Simulation summary

Compound  Symmetry  Method  Result
Cl6NaSnTb  P-31c  r2SCAN+rVV10  electron DOS effective mass 2.6 m_0; 300 K effective density of conduction-band states NC 1e+20 cm^-3; ΔE to next CB 0.17 eV; effective hole mass 0.75 m_0; hole density-of-states effective mass 0.71 m_0; effective density of states in the valence band at 300 K 1.5e+19 cm^-3
MgNa2NpS4  P2/m  r2SCAN meta-GGA  electron DOS effective mass 7.9 m_0; 300 K effective density of conduction-band states NC 5.6e+20 cm^-3; energy offset of the next same-spin conduction band 0.00 eV; effective hole mass 3.0 m_0; hole density-of-states effective mass 3.3 m_0; effective density of states in the valence band at 300 K 1.5e+20 cm^-3
Ag2O4Zn  I41/a  r2SCAN meta-GGA  electron DOS effective mass 7.0 m_0; 300 K effective density of conduction-band states NC 4.6e+20 cm^-3; ΔE to next CB 0.26 eV; effective hole mass 2.8 m_0; hole density-of-states effective mass 7.9 m_0; effective density of states in the valence band at 300 K 5.6e+20 cm^-3
Ba2CuF6  I4/mmm  r2SCAN meta-GGA  electron DOS effective mass 7.0 m_0; 300 K effective density of conduction-band states NC 4.6e+20 cm^-3; energy offset of the next same-spin conduction band 3.79 eV; effective hole mass 1.8 m_0; hole density-of-states effective mass 3.5 m_0; effective density of states in the valence band at 300 K 1.6e+20 cm^-3
Na2O7Ru2  C2/m  r2SCAN meta-GGA  electron DOS effective mass 12 m_0; 300 K effective density of conduction-band states NC 1.1e+21 cm^-3; energy offset of the next same-spin conduction band 0.00 eV; effective hole mass 6.7 m_0; hole density-of-states effective mass 7.1 m_0; effective density of states in the valence band at 300 K 4.8e+20 cm^-3
AgBr4LiMg  Imma  r2SCAN+rVV10  electron DOS effective mass 0.29 m_0; 300 K effective density of conduction-band states NC 3.9e+18 cm^-3; ΔE to next CB 0.98 eV; effective hole mass 1.6 m_0; hole density-of-states effective mass 2.8 m_0; effective density of states in the valence band at 300 K 1.2e+20 cm^-3
huntite-type B4Fe3NdO12  -  r2SCAN+U  electron DOS effective mass 21 m_0; 300 K effective density of conduction-band states NC 2.4e+21 cm^-3; energy offset of the next same-spin conduction band 0.00 eV; effective hole mass 3.3 m_0; hole density-of-states effective mass 3.3 m_0; effective density of states in the valence band at 300 K 1.5e+20 cm^-3
BaGa2Te2S2  Cccm  r2SCAN+rVV10  electron DOS effective mass 0.44 m_0; 300 K effective density of conduction-band states NC 7.4e+18 cm^-3; ΔE to next CB 1.21 eV; effective hole mass 0.76 m_0; hole density-of-states effective mass 1.7 m_0; effective density of states in the valence band at 300 K 5.4e+19 cm^-3
AuCl6Cs2H  I4/mmm  r2SCAN+rVV10  electron DOS effective mass 4.5 m_0; 300 K effective density of conduction-band states NC 2.4e+20 cm^-3; ΔE to next CB 4.07 eV; effective hole mass 1.6 m_0; hole density-of-states effective mass 9.9 m_0; effective density of states in the valence band at 300 K 7.8e+20 cm^-3
CrH2C4PO4  Cmce  r2SCAN+rVV10  electron DOS effective mass 12 m_0; 300 K effective density of conduction-band states NC 1.1e+21 cm^-3; ΔE to next CB 0.00 eV; effective hole mass 8.0 m_0; hole density-of-states effective mass 8.4 m_0; effective density of states in the valence band at 300 K 6.1e+20 cm^-3
FH2KMg  P4/mmm  r2SCAN meta-GGA  electron DOS effective mass 0.46 m_0; 300 K effective density of conduction-band states NC 7.8e+18 cm^-3; ΔE to next CB 0.43 eV; effective hole mass 0.76 m_0; hole density-of-states effective mass 0.85 m_0; effective density of states in the valence band at 300 K 2e+19 cm^-3
Br4CsCuNa2  Cmcm  r2SCAN+rVV10  electron DOS effective mass 0.34 m_0; 300 K effective density of conduction-band states NC 5.1e+18 cm^-3; ΔE to next CB 0.67 eV; effective hole mass 4.7 m_0; hole density-of-states effective mass 11 m_0; effective density of states in the valence band at 300 K 8.8e+20 cm^-3
yttrium scandium gallium garnet (Ga3O12Sc2Y3)  -  r2SCAN meta-GGA  electron DOS effective mass 0.45 m_0; 300 K effective density of conduction-band states NC 7.6e+18 cm^-3; ΔE to next CB 0.99 eV; effective hole mass 5.2 m_0; hole density-of-states effective mass 8.2 m_0; effective density of states in the valence band at 300 K 5.9e+20 cm^-3
As2Cu4O9  Pnma  r2SCAN meta-GGA  electron DOS effective mass 7.6 m_0; 300 K effective density of conduction-band states NC 5.2e+20 cm^-3; energy offset of the next same-spin conduction band 0.04 eV; effective hole mass 18 m_0; hole density-of-states effective mass 11 m_0; effective density of states in the valence band at 300 K 9e+20 cm^-3
BiNa2Rb4Sb  P-6m2  r2SCAN+rVV10  electron DOS effective mass 0.13 m_0; 300 K effective density of conduction-band states NC 1.2e+18 cm^-3; ΔE to next CB 1.71 eV; effective hole mass 2.4 m_0; hole density-of-states effective mass 3.7 m_0; effective density of states in the valence band at 300 K 1.8e+20 cm^-3
C6H10N2O2  P-1  r2SCAN+rVV10  electron DOS effective mass 6.7 m_0; 300 K effective density of conduction-band states NC 4.4e+20 cm^-3; ΔE to next CB 0.12 eV; effective hole mass 3.2 m_0; hole density-of-states effective mass 6.2 m_0; effective density of states in the valence band at 300 K 3.9e+20 cm^-3
Ca12FKO26S2Si4  R-3m  r2SCAN meta-GGA  electron DOS effective mass 0.55 m_0; 300 K effective density of conduction-band states NC 1e+19 cm^-3; ΔE to next CB 0.61 eV; effective hole mass 12 m_0; hole density-of-states effective mass 16 m_0; effective density of states in the valence band at 300 K 1.6e+21 cm^-3
Ba2NpS4  Pbam  r2SCAN+rVV10  electron DOS effective mass 5.3 m_0; 300 K effective density of conduction-band states NC 3e+20 cm^-3; energy offset of the next same-spin conduction band 0.00 eV; separation between the spin-up and spin-down conduction band minima 0.93 eV; effective hole mass 7.6 m_0; hole density-of-states effective mass 8.9 m_0
B2Ga4O9  C2/m  r2SCAN meta-GGA  electron DOS effective mass 0.44 m_0; 300 K effective density of conduction-band states NC 7.2e+18 cm^-3; ΔE to next CB 2.14 eV; effective hole mass 8.4 m_0; hole density-of-states effective mass 8.0 m_0; effective density of states in the valence band at 300 K 5.6e+20 cm^-3
Rb2SbTbTe4  P2/m  r2SCAN+rVV10  electron DOS effective mass 0.32 m_0; 300 K effective density of conduction-band states NC 4.5e+18 cm^-3; ΔE to next CB 0.62 eV; effective hole mass 0.83 m_0; hole density-of-states effective mass 2.4 m_0; effective density of states in the valence band at 300 K 9.3e+19 cm^-3
B2BaO6Pb  R-3  r2SCAN meta-GGA  electron DOS effective mass 1.1 m_0; 300 K effective density of conduction-band states NC 2.8e+19 cm^-3; ΔE to next CB 3.73 eV; effective hole mass 4.2 m_0; hole density-of-states effective mass 8.7 m_0; effective density of states in the valence band at 300 K 6.4e+20 cm^-3
FeS3TlV  P21/m  r2SCAN meta-GGA  electron DOS effective mass 6.0 m_0; 300 K effective density of conduction-band states NC 3.7e+20 cm^-3; energy offset of the next same-spin conduction band 0.00 eV; effective hole mass 2.8 m_0; hole density-of-states effective mass 4.7 m_0; effective density of states in the valence band at 300 K 2.6e+20 cm^-3
BaNiO8Se2  R-3  r2SCAN+U  electron DOS effective mass 0.35 m_0; 300 K effective density of conduction-band states NC 5.2e+18 cm^-3; energy offset of the next same-spin conduction band 0.66 eV; separation between the spin-up and spin-down conduction band minima 0.08 eV; effective hole mass 4.4 m_0; hole density-of-states effective mass 6.5 m_0
FeMgO12P3Ti  R3c  r2SCAN+U  electron DOS effective mass 15 m_0; 300 K effective density of conduction-band states NC 1.4e+21 cm^-3; energy offset of the next same-spin conduction band 0.07 eV; effective hole mass 2.7 m_0; hole density-of-states effective mass 3.3 m_0; effective density of states in the valence band at 300 K 1.5e+20 cm^-3
Cu5O2(SeO3)2Cl2  P21/c  r2SCAN meta-GGA  electron DOS effective mass 12 m_0; 300 K effective density of conduction-band states NC 9.9e+20 cm^-3; energy offset of the next same-spin conduction band 0.00 eV; effective hole mass 9.2 m_0; hole density-of-states effective mass 8.0 m_0; effective density of states in the valence band at 300 K 5.7e+20 cm^-3
BeCoI4  I-4  r2SCAN+U+rVV10  electron DOS effective mass 8.4 m_0; 300 K effective density of conduction-band states NC 6.1e+20 cm^-3; energy offset of the next same-spin conduction band 0.02 eV; effective hole mass 2.6 m_0; hole density-of-states effective mass 4.1 m_0; effective density of states in the valence band at 300 K 2.1e+20 cm^-3
Li2SrI4  C2/m  r2SCAN+rVV10  electron DOS effective mass 0.87 m_0; 300 K effective density of conduction-band states NC 2e+19 cm^-3; ΔE to next CB 0.54 eV; effective hole mass 1.4 m_0; hole density-of-states effective mass 1.6 m_0; effective density of states in the valence band at 300 K 5.2e+19 cm^-3
KPb2InBr6  R3  r2SCAN+rVV10  electron DOS effective mass 3.0 m_0; 300 K effective density of conduction-band states NC 1.3e+20 cm^-3; ΔE to next CB 0.00 eV; effective hole mass 2.7 m_0; hole density-of-states effective mass 2.5 m_0; effective density of states in the valence band at 300 K 1e+20 cm^-3
Mg3NiO4  Cmmm  r2SCAN+U  electron DOS effective mass 9.1 m_0; 300 K effective density of conduction-band states NC 6.9e+20 cm^-3; energy offset of the next same-spin conduction band 0.07 eV; effective hole mass 1.9 m_0; hole density-of-states effective mass 3.2 m_0; effective density of states in the valence band at 300 K 1.4e+20 cm^-3
C7H13ClN2O  P-1  r2SCAN+rVV10  electron DOS effective mass 8.9 m_0; 300 K effective density of conduction-band states NC 6.7e+20 cm^-3; ΔE to next CB 0.34 eV; effective hole mass 7.3 m_0; hole density-of-states effective mass 6.5 m_0; effective density of states in the valence band at 300 K 4.1e+20 cm^-3
Np2Se6Tl2Zr  C2/m  r2SCAN+rVV10  electron DOS effective mass 0.57 m_0; 300 K effective density of conduction-band states NC 1.1e+19 cm^-3; energy offset of the next same-spin conduction band 0.20 eV; separation between the spin-up and spin-down conduction band minima 0.25 eV; effective hole mass 0.64 m_0; hole density-of-states effective mass 1.1 m_0
Bi3Ca6P  P21/c  r2SCAN+rVV10  electron DOS effective mass 0.17 m_0; 300 K effective density of conduction-band states NC 1.8e+18 cm^-3; ΔE to next CB 0.06 eV; effective hole mass 0.92 m_0; hole density-of-states effective mass 1.0 m_0; effective density of states in the valence band at 300 K 2.5e+19 cm^-3